Calculated properties

DFT (r2SCAN) gives a neutral cadmium interstitial (Cdᵢ) in CdHg₃Se₄ (space group P4̄2m, No. 111) (32-atom supercell at -0.5% equibiaxial strain parallel to (001), pure elements as reservoirs) (remark: doubtful: it includes the strain energy of another functional's geometry) a formation energy E_f of 1.07 eV.
DFT (LDA) gives a neutral vacant titanium site (Va_Ti) (next to 6 N) in Ti₅CN₄ (space group C2/m, No. 12) (relative to the pure elements, supercell of 30 atoms) a formation energy E_f of 4.38 eV.
DFT (r2SCAN) gives a neutral vacant niobium site (Va_Nb) in Zr₂NbMoN₄ (space group Pmm2, No. 25) (relative to the pure elements, supercell of 32 atoms) a formation energy E_f of 0.92 eV.
DFT-PBEsol gives a neutral vacant oxygen site (Va_O) (next to 1 Nb and 2 Ta) in TaNbO₅ (space group Pm, No. 6) (relative to the pure elements, supercell of 28 atoms) a formation energy E_f of 5.81 eV.
DFT-PBE gives a neutral vacant tin site (Va_Sn) (next to 4 Ge) in SnGe (space group P3m1, No. 156) (supercell of 32 atoms, under tin-rich conditions) a formation energy E_f of 1.67 eV.
DFT-PBE predicts that a neutral vacant phosphorus site (Va_P) (4-fold site) in KCd₄P₃ (space group R3̄m, No. 166) (32-atom supercell at -3% equibiaxial strain parallel to (0001), pure elements as reservoirs) (remark: doubtful: it includes the strain energy of another functional's geometry) has a formation energy E_f of 1.08 eV.
rSCAN gives the neutral oxygen interstitial (Oᵢ) in Ge₃N₄ (space group P31c, No. 159) (supercell of 28 atoms, under nitrogen-rich conditions) (remark: doubtful: it includes the strain energy of another functional's geometry) a formation energy E_f of 1.23 eV.
DFT-PBE gives a neutral vacant nickel site (Va_Ni) in B31 NiSi (supercell of 32 atoms, under nickel-rich conditions) a formation energy E_f of 1.97 eV.
PBE+D3(BJ) predicts that a neutral vacant sulfur site (Va_S) (site 6 of 7) in Ta₃NbS₇Se (space group P3m1, No. 156) (relative to the pure elements, supercell of 36 atoms) has a formation energy E_f of 2.99 eV.
DFT-PBEsol gives a neutral aluminum interstitial (Alᵢ) in In₃AlO₆ (space group R3, No. 146) (relative to the pure elements, supercell of 40 atoms) a formation energy E_f of 1.49 eV.
LAK gives a neutral vacant lead site (Va_Pb) in Pb₂ZrTiO₆ (space group Pm, No. 6) (relative to the pure elements, supercell of 30 atoms) (remark: doubtful: it includes the strain energy of another functional's geometry) a formation energy E_f of 4.45 eV.
SevenNet-l3i5 (machine-learned potential) gives a neutral N vacancy (next to 1 Si) in Zr3Si3N8 (space group R3) (28-atom cell, from the pure elements) a formation energy E_f of 3.32 eV.
DFT-PBEsol gives a neutral vacant silicon site (Va_Si) in Y₃Si₂F (space group P4̄m2, No. 115) (relative to the pure elements, supercell of 24 atoms) a formation energy E_f of 0.88 eV.
PET-OMat-S (machine-learned potential) predicts that a neutral vacant germanium site (Va_Ge) (next to 2 Ge and 2 Sn) in SnSi₃Ge₄ (space group Pm, No. 6) (relative to the pure elements, supercell of 32 atoms) has a formation energy E_f of 1.04 eV.
PBE+D3 gives neutral antisite tin on the silicon sublattice (Sn_Si) (site 3 of 4) in SnGeSi₄N₈ (space group Pm, No. 6) (relative to the pure elements, supercell of 28 atoms) (remark: doubtful: it includes the strain energy of another functional's geometry) a formation energy E_f of 3.78 eV.
PET-OMat-S (machine-learned potential) gives a neutral vacant nickel site (Va_Ni) in CoNi₂Al₃ (space group P3̄m1, No. 164) (relative to the pure elements, supercell of 36 atoms) a formation energy E_f of 1.07 eV.